{"compound": "Ge3N4", "space_group": "P31c", "system": "Al substituting for Ge (site 2 of 2), 1 in 12", "method": "r²SCAN", "remark": "doubtful", "total spin moment m_s of the cell [μB]": 0.500, "largest on-site spin moment [μB]": 0.178}
{"compound": "AgF4KLi2", "space_group": "I-4, no. 82", "system": "Hg substitutional on K, sublattice concentration 1/4", "method": "GGA-PBE", "remark": "doubtful: the moment doesn't fit the electron count, so bands are partly filled on this k-mesh", "total spin moment m_s of the cell [μB]": 0.805, "largest on-site spin moment [μB]": 0.226}
{"compound": "P-gold(I) bromide", "system": "S substitutional on Br, 1-in-16 doping, with +1.2% equibiaxial strain parallel to (001)", "method": "PBE+D3(BJ)", "remark": "doubtful: the moment doesn't fit the electron count, so bands are partly filled on this k-mesh", "total spin moment m_s of the cell [μB]": 0.732, "largest on-site spin moment [μB]": 0.248}
{"compound": "novgorodovaite (CaCH2O3Cl)", "system": "Sc substitutional on Ca, sublattice concentration 1/4", "method": "r²SCAN", "total spin moment m_s of the cell [μB]": 0.999, "largest on-site spin moment [μB]": 0.154}